DFT results

| formula | symmetry | case | functional | remark | result |
|---|---|---|---|---|---|
| monoclinic HfO2 | P2_1/c, #14 | In on the Hf site neighboring Al on the Hf site, charge -1, spin 1/2, about C1 symmetry, nucleus: In with 6 O at 2.09 to 2.37 Å, part of the defect, 2.66 Å from the atom with the most spin | HSE06 | this charge is never the stable one; the isotropic part lacks core polarization | principal ¹¹⁵In hyperfine coupling constant of smallest magnitude -42.2 MHz; A(¹¹⁵In) principal value (second largest in magnitude) -52.3 MHz; largest-magnitude principal component of the indium-115 hyperfine interaction -53.5 MHz |
| gas-phase protolysis Ir(cod)Cp + HCl → Ir(cod)Cl + CpH | - | cod: 1,5-cyclooctadiene | ωB97X-D3(BJ) | - | length of the newly formed Ir–Cl bond in the first product 2.29 Å; Mayer bond order of the first product's new iridium–chlorine bond 0.84; Hirshfeld charge q(Ir) in the first product 0.24 e; newly formed H–C bond distance in product 2 1.11 Å; Mayer bond index for the H-C bond formed in the second product 0.92 |